Ta1 Ti1 W2 (F$\bar{4}$3m, no. 216)
functional: MACE-MPA-0 (machine-learned potential)
lowest optical phonon at the zone centre (negative if imaginary): 143.5 cm⁻¹

MgZn2Te3 (C2221), (110) surface, 5.9 Å film
functional: AM05
electron affinity: 3.32 eV